DFT results

Task: estimate the r²SCAN result for Ti₃NbIn₂N₂ (No. 156) (remark: the magnetic order is undecided).
Answer: magnetization M 0.0 μ_B/atom

Q: What does r²SCAN+D4 give for TaBSe (No. 166)?
A: The magnetization M is 0.0 μ_B/atom.